Sr3LaMn4O12 (P-42m) by r2SCAN+U => average Bader volume of Sr 14.9 Å^3, average Bader volume of La 16.8 Å^3, average Bader volume of Mn 6.7 Å^3, average Bader volume of O 11.5 Å^3
Rb2KCu2Cl7 (I4/mmm) by r2SCAN+U+rVV10 => average Bader volume of Rb 27.1 Å^3, average Bader volume of K 20.2 Å^3, average Bader volume of Cu 10.3 Å^3, average Bader volume of Cl 28.3 Å^3
triclinic C11H15CuN3O5 (P-1) by r2SCAN+rVV10 => average Bader volume of N 16.0 Å^3, average Bader volume of H 4.8 Å^3, average Bader volume of Cu 11.5 Å^3, average Bader volume of C 8.7 Å^3, average Bader volume of O 15.6 Å^3
orthorhombic Dy4 Ga1 S9 Sb1 (Aea2) by DFT-r2SCAN => average Bader volume of Dy 15.7 Å^3, average Bader volume of Ga 12.0 Å^3, average Bader volume of Sb 21.6 Å^3, average Bader volume of S 25.9 Å^3
orthorhombic Br4 In1 Na1 Sr1 (Imma) by r2SCAN+rVV10 => average Bader volume of Na 9.4 Å^3, average Bader volume of Sr 20.6 Å^3, average Bader volume of In 32.6 Å^3, average Bader volume of Br 43.5 Å^3
Cs3Sr2UO6 (C2/m) by r2SCAN+U => average Bader volume of Cs 30.9 Å^3, average Bader volume of Sr 17.7 Å^3, average Bader volume of U 15.9 Å^3, average Bader volume of O 16.5 Å^3
PdPt2Te4 (C2/m) by DFT-r2SCAN => average Bader volume of Pd 18.3 Å^3, average Bader volume of Pt 20.8 Å^3, average Bader volume of Te 27.3 Å^3
orthorhombic Ga5 Sc6 Zn1 (Cmmm) by DFT-r2SCAN => average Bader volume of Sc 12.2 Å^3, average Bader volume of Zn 22.3 Å^3, average Bader volume of Ga 25.4 Å^3
cubic Cd1 Eu3 O1 (Pm-3m) by r2SCAN+rVV10 => average Bader volume of Eu 23.0 Å^3, average Bader volume of Cd 42.6 Å^3, average Bader volume of O 13.7 Å^3
triclinic Ag1 O8 S2 Sr1 (P-1) by DFT-r2SCAN => average Bader volume of Ag 15.5 Å^3, average Bader volume of Sr 16.9 Å^3, average Bader volume of S 3.5 Å^3, average Bader volume of O 14.0 Å^3
rhombohedral Au4 In1 Sc2 Y1 (R-3m) by DFT-r2SCAN => average Bader volume of Y 14.8 Å^3, average Bader volume of Sc 11.4 Å^3, average Bader volume of Au 26.9 Å^3, average Bader volume of In 18.7 Å^3
orthorhombic Fe1 Na2 O4 (Cmcm) by r2SCAN+U => average Bader volume of Na 8.6 Å^3, average Bader volume of Fe 7.6 Å^3, average Bader volume of O 17.2 Å^3
C6H6Br2Cl2CuN4 (P21/c) by r2SCAN+rVV10 => average Bader volume of Cu 10.6 Å^3, average Bader volume of C 10.2 Å^3, average Bader volume of N 11.8 Å^3, average Bader volume of H 4.6 Å^3, average Bader volume of Br 34.3 Å^3, average Bader volume of Cl 29.1 Å^3
monoclinic C8H8O14P2Sn4 (P21/c) by r2SCAN+rVV10 => average Bader volume of Sn 26.0 Å^3, average Bader volume of H 6.4 Å^3, average Bader volume of C 7.0 Å^3, average Bader volume of P 3.3 Å^3, average Bader volume of O 15.3 Å^3
tetragonal Co2 Mg1 Sc3 (P4/mmm) by DFT-r2SCAN => average Bader volume of Sc 12.7 Å^3, average Bader volume of Mg 22.1 Å^3, average Bader volume of Co 25.1 Å^3
tetragonal Cu1 Mo1 Pt6 (P4/mmm) by DFT-r2SCAN => average Bader volume of Mo 11.9 Å^3, average Bader volume of Pt 16.0 Å^3, average Bader volume of Cu 10.3 Å^3
trigonal Bi1 O8 Rb3 V2 (P-3m1) by DFT-r2SCAN => average Bader volume of Rb 25.6 Å^3, average Bader volume of Bi 17.2 Å^3, average Bader volume of V 7.6 Å^3, average Bader volume of O 17.7 Å^3
orthorhombic Br5 Hg1 Li1 Na2 (Cmc21) by r2SCAN+rVV10 => average Bader volume of Na 10.6 Å^3, average Bader volume of Li 3.7 Å^3, average Bader volume of Hg 20.9 Å^3, average Bader volume of Br 38.7 Å^3
trigonal Cu2 Mg1 S2 (P-3m1) by DFT-r2SCAN => average Bader volume of Cu 12.2 Å^3, average Bader volume of Mg 5.7 Å^3, average Bader volume of S 23.5 Å^3
Sr4S3 (R-3m) by r2SCAN+rVV10 => average Bader volume of Sr 22.9 Å^3, average Bader volume of S 36.1 Å^3
MgV2O4 (P1) by r2SCAN+U => average Bader volume of Mg 5.1 Å^3, average Bader volume of V 8.0 Å^3, average Bader volume of O 13.4 Å^3
Y6BS5 (C2/m) by DFT-r2SCAN => average Bader volume of Y 15.2 Å^3, average Bader volume of B 25.0 Å^3, average Bader volume of S 27.2 Å^3
orthorhombic Cd1 Cl3 In1 (Pnma) by r2SCAN+rVV10 => average Bader volume of Cd 15.8 Å^3, average Bader volume of In 28.0 Å^3, average Bader volume of Cl 28.3 Å^3
orthorhombic Mg3 Rh4 Ta1 (Pmmm) by DFT-r2SCAN => average Bader volume of Mg 5.2 Å^3, average Bader volume of Ta 13.1 Å^3, average Bader volume of Rh 23.1 Å^3
hexagonal Ir3 Rh2 Y1 (P6/mmm) by DFT-r2SCAN => average Bader volume of Y 14.5 Å^3, average Bader volume of Rh 15.7 Å^3, average Bader volume of Ir 18.6 Å^3
monoclinic Ag1 Ba2 Rh1 (P21/m) by DFT-r2SCAN => average Bader volume of Ba 30.4 Å^3, average Bader volume of Rh 33.2 Å^3, average Bader volume of Ag 31.9 Å^3
trigonal Na1 Rb1 Sb2 Zn2 (P-3m1) by r2SCAN+rVV10 => average Bader volume of Rb 30.1 Å^3, average Bader volume of Na 10.0 Å^3, average Bader volume of Zn 21.9 Å^3, average Bader volume of Sb 44.2 Å^3
V2RuPt8 (C2/m) by DFT-r2SCAN => average Bader volume of V 9.0 Å^3, average Bader volume of Ru 13.5 Å^3, average Bader volume of Pt 16.4 Å^3
WNi3Rh4 (Pmma) by DFT-r2SCAN => average Bader volume of W 13.0 Å^3, average Bader volume of Ni 10.6 Å^3, average Bader volume of Rh 14.6 Å^3
La2Zn3AlGe4 (P-4m2) by DFT-r2SCAN => average Bader volume of La 23.1 Å^3, average Bader volume of Zn 15.7 Å^3, average Bader volume of Al 12.2 Å^3, average Bader volume of Ge 24.3 Å^3
hexagonal Al6 Mg2 Y1 (P6/mmm) by DFT-r2SCAN => average Bader volume of Y 16.2 Å^3, average Bader volume of Mg 6.7 Å^3, average Bader volume of Al 24.1 Å^3
orthorhombic Au3 Bi1 La1 (Cmcm) by DFT-r2SCAN => average Bader volume of La 21.8 Å^3, average Bader volume of Au 24.8 Å^3, average Bader volume of Bi 25.6 Å^3